DFT results

| formula | symmetry | case | functional | remark | magnetic moment per atom [μB/atom] |
|---|---|---|---|---|---|
| monoclinic V2ZrHfSe8 | C2/m, no. 12 | - | HSE06+D3(BJ) | - | 0.2 |
| tetragonal MnNb2Si2(100) surface | P4/mbm, no. 127 | 12.6 Å thick film | HISS | not the ground state | 0.6 |